Computed values

r2SCAN+rVV10 with HSE06 band edges predicts that a Pm-3n Mo3Si(111)/R-3m Ge4As2Te7(0001) stack (remark: this method failed a lab check: a barrier's change between two metals on one substrate) has an E_F − E_v at the interface of -0.05 eV.